Calculated properties

## ThFeF₆ (space group P1̄)
r²SCAN+U results
remark: the magnetic order is undecided
magnetization M: 0.5 μ_B/atom

## PbSnF4 (space group P3121)
PBE results
calculated Eg: 3.4 eV
experiment: PbSnF4 (fluorite, Fm-3m): band gap = 3.5 eV (quenched to room temperature)

## SnMgLi₂Se₄ (space group I4̄2m)
r²SCAN+rVV10 results
formation enthalpy: -1.1 eV/atom

## Sr₂GeP₄ (space group I4̄2d)
DD-r²SCANH with spin-orbit coupling results
lowest direct band-to-band transition energy minus band gap in DD-r2SCANH: 0.03 eV

## KIOF₄ (space group Cm)
r2SCAN results
formation enthalpy: -1.8 eV/atom

## BaCaMn2O6 (space group P31c)
r²SCAN+U results
site magnetic moment (max.): 2.57 μB
magnetic polarization J: 0.00 T
energy of the lowest non-ferromagnetic order relative to the ferromagnetic state: -17 meV per magnetic atom

## LiCr2AsO6 (space group R3)
r²SCAN+U results
magnetization M: 0.0 μ_B/atom

## Sr4MnO5 (space group R-3m)
r²SCAN+U results
calculated Eg: 0.4 eV

## NaB₂AsO₆ (space group I4₁/a)
r2SCAN results
ρ_calc: 3.32 g/cm3
energy relative to competing phases: 40 meV atom⁻¹
cohesive energy: 5.41 eV/atom

## Cu₄TlS₃ (space group P4/mmm)
HSEsol results
magnetization M: 0.0 μ_B/atom

## MnTlCs₂Cl₆ (space group R3̄m)
PBE+U results
volume: 32 Å^3/atom

## Li4SbS2I3 (space group P21)
HSE06 results
calculated Eg: 2.7 eV